Cl impurity at the Σ7 (321)[$\bar{1}$11] symmetric tilt grain boundary of face-centered cubic Cu (solute concentration at the boundary of 1 atom/0.96 nm²) was studied in DFT (r2SCAN) (remark: not checked against measurements), where its ΔE$_{seg}$,FS from substitutional bulk Cu, minimum-energy site on either fracture surface, negative if bound equals -4.08 eV.